DFT results

- thallium(I) orthovanadate (Tl₃VO₄) (Imm2): HSE06 hybrid DFT calculated band gap 3.37 eV
- Na2Ca3Al2F14 (I213): r2SCAN0 calculated band gap 10.95 eV